strontium bismuth antimonide (Sr8BiSb5) (I-4), neutral Bi_Sb (site 1 of 2), periodic cell with 28 atoms; r2SCAN; mean radial shift ⟨Δr⟩ of the defect's first neighbours (negative if inward) 0.037 Å; largest displacement of a host atom 0.044 Å
NiCuTe (F-43m); r2SCAN; electronic density of states near the Fermi level (within about 0.2 eV) 0.492 states/eV per atom; average electron speed at the Fermi level 6.302 10⁵ m/s
In7P5Sb2 (P1), neutral H interstitial, 28-atom cell, from the pure elements; r2SCAN+rVV10+SOC (remark: doubtful: it includes the strain energy of another functional's geometry); formation enthalpy 1.50 eV
FeSeO3F (P21/c); PBEsol+DMFT (remark: not the ground state); max. long-lived d moment (PM state) 4.742 Bohr magnetons; maximum short-time (τ = 0) d-shell moment 4.766 Bohr magnetons
BaGe3 (I4/mmm), Sr substituting for Ba (12-fold site), 1 in 8; r2SCAN+SOC; electronic density of states near the Fermi level (within about 0.4 eV) 0.383 states/eV per atom
lanthanum platinum aluminum silicide (LaPtAlSi2) (I4mm), neutral Al_La, 45-atom supercell, referenced to the pure elements; PBEsol; formation enthalpy 4.27 eV
hafnium titanium molybdenum nitride (Hf2TiMoN2) (Amm2); PET-OMAD-S (machine-learned potential); VRH shear modulus G 115.2 GPa; polycrystalline Young's modulus (Hill) 293.7 GPa; VRH Poisson's ratio 0.275; longitudinal acoustic velocity (polycrystalline average) 5.845 km/s; speed of sound (shear waves, polycrystal) 3.256 km/s; Θ_D (elastic) 453.6 K
ZrSn2Se6 (R-3), sheet, 1 layer; HSE06+D3; ionization potential (IP) 6.73 eV